Simulation summary

According to RPBE//rev-vdW-DF2, *Al(C2H5)3Cl → *Al(C2H5)3 + *Cl on Al3Ta(110) (Al-terminated) (remark: the barrier may be too low, as DFT didn't follow the whole path) has a transition-state energy relative to the adsorbed reactant of 0.41 eV.